Simulation summary

We ran r²SCAN on Ga6IrTeSe in P-6 and found that its mass density is 7.479 g/cm^3 and its mean nearest-neighbor separation is 2.641 Å. When ordered Li$_{0.5}$Na$_{0.5}$IrO$_{3}$ in R3 is calculated with PBEsol, the mass density is 8.198 g/cm^3, the mean nearest-neighbor separation is 1.968 Å, the lattice parameter a is 5.281 Å, the c-axis lattice parameter is 12.84 Å and the average nearest-neighbor distance at the 3-coordinate Na site is 2.105 Å. We ran r²SCAN on Sc$_{2}$ZnSb$_{4}$ (scandium zinc antimonide) in P$\bar{4}$m2 and found that its mass density is 6.257 g/cm^3, its mean nearest-neighbor separation is 2.860 Å, its lattice parameter a is 4.177 Å, its c-axis lattice parameter is 9.771 Å and its average nearest-neighbor distance at the 10-coordinate Sc site is 3.151 Å. We ran r²SCAN on SrPtGe$_{2}$ (strontium platinum germanide) in R$\bar{3}$m and found that its mass density is 8.124 g/cm^3, its mean nearest-neighbor separation is 2.721 Å, its lattice parameter a is 4.232 Å, its c-axis lattice parameter is 16.92 Å and its average nearest-neighbor distance at the 6-coordinate Sr site is 3.166 Å. When Mn$_{6}$O (manganese oxide) in P$\bar{3}$1m is calculated with r²SCAN, the mass density is 8.267 g/cm^3, the mean nearest-neighbor separation is 1.944 Å, the lattice parameter a is 4.529 Å, the c-axis lattice parameter is 3.908 Å and the average Mn-site bond length (first coordination sphere) is 1.944 Å. When Cd$_{2}$AlO$_{4}$ (cadmium aluminum oxide) in I4/mmm is calculated with r²SCAN, the mass density is 6.685 g/cm^3, the mean nearest-neighbor separation is 1.960 Å, the lattice parameter a is 3.659 Å, the c-axis lattice parameter is 11.72 Å and the average nearest-neighbor distance at the 9-coordinate Cd site is 2.518 Å. We ran r²SCAN+D3(BJ) on LaZnPTe in R-3m and found that its mass density is 5.466 g/cm^3, its mean nearest-neighbor separation is 2.760 Å, its lattice parameter a is 4.256 Å, its c-axis lattice parameter is 42.16 Å and its average nearest-neighbor distance at the 6-coordinate La site is 3.105 Å. We ran HSE06 on Mg$_{3}$MoO$_{6}$ (magnesium molybdenum oxide) in C2/m and found that its mass density is 4.168 g/cm^3, its mean nearest-neighbor separation is 1.927 Å, its lattice parameter a is 9.204 Å, its b-axis lattice constant is 5.404 Å, its c-axis lattice parameter is 5.025 Å and its conventional-cell β is 122.4 °.